2H-Se₂W in P6₃/mmc, Be-on-W substitution by HSE06 => Be–Se nearest-neighbour bond length for charge 0 2.16 angstrom, off-centre displacement of the Be atom at charge 0 0.81 angstrom, Be–Se nearest-neighbour bond length for charge -1 2.14 angstrom, off-centre displacement of the Be atom at charge -1 0.77 angstrom, Be–Se nearest-neighbour bond length for charge -2 2.29 angstrom, off-centre displacement of the Be atom at charge -2 0.85 angstrom